Computed values

- Sc3PS2 (space group C2/c, No. 15): PBEsol formation energy from the elements -1.9 eV/atom
- Ca2Pt2In (space group Immm, No. 71): r²SCAN formation energy from the elements -1.0 eV/atom
- BaPtBiO6 (space group P312, No. 149): r²SCAN formation energy from the elements -1.3 eV/atom
- Sr4SSe3 (space group Cmmm): r²SCAN formation energy from the elements -2.4 eV/atom
- RbTlSc2S4 (space group P-6m2, No. 187): SevenNet-0 (machine-learned potential) formation energy from the elements -1.6 eV/atom
- Ca4TaNbO9 (space group P3c1): WC (remark: doubtful: it includes the strain energy of another functional's geometry) formation energy from the elements -3.3 eV/atom
- Sr2MgCl6 (space group C2/m, No. 12): PBEsol formation energy from the elements -2.3 eV/atom
- FeGaAl (space group Pmmm, No. 47): PBEsol formation energy from the elements -0.3 eV/atom
- Sn3SeSTe (space group C2/c, No. 15): PBEsol formation energy from the elements -0.4 eV/atom
- KAuSe2 (space group P4/mbm, No. 127): MS1 formation energy from the elements -0.7 eV/atom
- PbHfSe3 (space group Amm2, No. 38): r²SCAN formation energy from the elements -1.0 eV/atom
- La2Co3Ga (space group R-3m, No. 166): MACE-MPA-0 (machine-learned potential) formation energy from the elements -0.2 eV/atom